Simulation summary

We ran r2SCAN+D3(BJ) on a 2D form of Sb4SeTe5 (P2/m, No. 10) (1 ML) and found that its mean NN distance is 2.993 Å, its height difference Δz between the highest and lowest atoms is 7.385 Å, its a is 4.220 Å and its b lattice parameter is 7.302 Å.